First-principles data

AgNa2SbCl6 in #146, Mg on the Ag site, 1/4 substitution | BEEF-vdW | net spin moment of the cell 0.998 μB | largest spin moment on one atom 0.121 μB
ε-FeSi in P213, Ni substituting for Fe, 1 in 16 | TASK (remark: doubtful: the moment doesn't fit the electron count, so bands are partly filled on this k-mesh) | net spin moment of the cell 15.51 μB | largest spin moment on one atom 1.462 μB
Sn4ZrS10, P on the S site (site 2 of 5) in a sheet, 1/20 substitution | PBEsol+SOC | net spin moment of the cell 1 μB | largest spin moment on one atom 0.298 μB | largest orbital moment on one atom, in size 0.001 μB
Zn2MgS2Se in #8, Ag on the Mg site, 1/6 substitution | DFT (PBEsol) (remark: doubtful) | net spin moment of the cell 0.259 μB | largest spin moment on one atom 0.043 μB
high-temperature hexagonal barium aluminate, Br on the O site (5-fold site), 12.5% Br substitution | MGGAC | net spin moment of the cell 0.996 μB | largest spin moment on one atom 0.133 μB
Mg3MoO6 in R-3, neutral H interstitial, 40-atom cell | DFT (r2SCAN) | net spin moment of the cell 1 μB
CuAlSnSe4 in I-4, Bi substituting for Sn, 1 in 5 | DFT (r2SCAN) | net spin moment of the cell 1 μB | largest spin moment on one atom 0.109 μB
In2Li2SiS6 in #9, neutral antisite Li on the Si sublattice, periodic cell with 44 atoms | DFT (PBEsol) | net spin moment of the cell 1 μB | largest spin moment on one atom 0.173 μB